Simulation summary

We ran DFT-r2SCAN on Al5Ag4La2 (space group Fmmm) and found that its bare Drude plasma energy is 3.19 eV, its smallest principal value of unscreened ħω_p is 2.61 eV, its energy of the lowest-lying plasmon is 12.24 eV, its quasi-static Q_LSPR (−ε1/ε2) at 633 nm is 0.08, its solar-weighted absorptance of an optically thick sample is 41 % and its light transmittance τv of a 10 nm layer is 20 %.